Simulation summary

With PET-OMat-S (machine-learned potential), we obtain for tetragonal FeZnSb (P4/nmm, #129) (remark: without LO-TO splitting) a top zone-centre optical mode of 261 cm⁻¹.
With PET-OMAD-S (machine-learned potential), we obtain for rhombohedral Cu$_{2}$MgSe$_{2}$ (R-3m, #166) (remark: without LO-TO splitting) a top zone-centre optical mode of 305 cm⁻¹.
Calculations on orthorhombic Sn$_{2}$Cu$_{2}$Ni$_{3}$Co (Fmmm, #69) with DFT (r2SCAN) (remark: without LO-TO splitting) yield a top zone-centre optical mode of 267 cm⁻¹.
Calculations on Cu2GaAlSe4 (I-4) with DFT (r2SCAN) (remark: without LO-TO splitting) yield a top zone-centre optical mode of 348 cm⁻¹.